Simulation summary

tetragonal Ba2 Hf1 O6 Zr1 in P4/mmm, Cl_O defect (next to 1 Hf and 1 Zr), with 8.33% chlorine by GGA-PBE → cell parameter a 4.223 Å, cell length c 8.856 Å, average distance from the dopant site to its 2 nearest neighbors 2.530 Å, relative change in mean atomic volume 5.154 %